| compound | symmetry | theory | remark | result | experimental value |
|---|---|---|---|---|---|
| In4Se3S | P3m1 | r2SCAN+D3(BJ) | doubtful | theoretical density 5.238 g cm⁻³ | - |
| nickel trialuminide (NiAl3) | Imm2 | PBE | - | theoretical density 3.951 g cm⁻³; mean nearest-neighbour distance 2.473 Å; a 3.056 Å; length of lattice vector b 8.098 Å; c lattice constant 4.744 Å; Ni-site bond length averaged over the 12 nearest neighbours 2.743 Å | NiAl3 (ε, Pnma): density = 3.95 g/cm³ |